Calculated properties

When Va$_{\mathrm{Se}}$ (q = 0) in GaSe$_2$ (space group P$\bar{1}$) is calculated with r²SCAN+D4, the M$_{tot}$(with vacancy) − M$_{tot}$(pristine) is 0.00 μ_B.